DFT results

Sr10AgO2(PO4)6 (P-3, No. 147) / DFT-r2SCAN / V/N: 14 Å3/atom
RbTi10O2N9 (R-3m, No. 166) / DFT-r2SCAN / density ρ: 5.39 g/cm³ / energy above the convex hull of competing phases: 38 meV atom⁻¹ / cohesive energy (E_coh): 6.41 eV/atom / Fermi-level density of states: 0.38 per eV per atom
Cs4SnF3 (I-43m, No. 217) / DFT-HSE06 / theoretical E_gap: 2.6 eV
TlCu12Al11Te12S12 (P1, No. 1) / B3LYP / formation energy per atom: -0.8 eV/atom
Cs5Ge3 (P-4b2, No. 117) / DFT-r2SCAN (remark: the magnetic order is undecided) / largest site-resolved magnetic moment: 0.03 μB / magnetization: 0.00 T / absolute value of the spin polarization at EF: 4 %
K2SbOF5 (C2/m, No. 12) / r2SCAN+rVV10 / modulus of elasticity in shear: 16 GPa / Young's modulus: 40 GPa
CaLaSiO3N (Pnma, No. 62), (0 1 0) face / DFT-r2SCAN / surface energy: 1.2 J m-2
Rb2VSe3 (Fmmm), (111) surface / r2SCAN+rVV10 / surface energy: 0.2 J m-2
HgIn14Ge6S28 (P-1, No. 2), (0 1 0) face / DFT-r2SCAN / surface energy: 0.3 J m-2
AgIn5Hf2(BO3)8 (P63/m, No. 176), (0001) face / DFT-r2SCAN / ionization energy: 5.2 eV
Na2Sr10Zn12O22(O2) (P1, No. 1), (1 0 1) face / DFT-r2SCAN / surface energy: 0.7 J m-2
TaVAuC (P-3m1), (0001) surface / DFT-r2SCAN / surface energy: 0.9 J m-2